First-principles data

compound	space group	system	method	result
CMo2	Pbcn	interstitial Cl (Cl_i) diffusion, at the energy maximum along the 3D migration pathway, 4 Mo and 3 C around Cl, host C pushed off regular sites	DFT (r2SCAN)	minimum Cl-Mo distance 2.17 angstrom; minimum Cl-C distance 2.57 angstrom; d(Cl–nearest occupied ideal Mo site) 1.70 angstrom; shortest Cl–V_C distance 1.8 angstrom
MoN	Pnma	Cl trapped at a vacancy of N, Cl next to 6 Mo and 7 N	DFT (r2SCAN)	minimum Cl-Mo distance 2.33 angstrom; minimum Cl-N distance 2.83 angstrom; off-center displacement of Cl from the vacancy at the nearest ideal N site 0.09 angstrom